With rev-vdW-DF2, we obtain for La3Tl (Pm-3m) (-2.4% biaxial strain in the (001) plane) a near-Fermi-level density of states (DOS, window half-width ≈ 0.2 eV) of 1.250 states/eV per atom and a mean Fermi speed of 2.936 10⁵ m/s.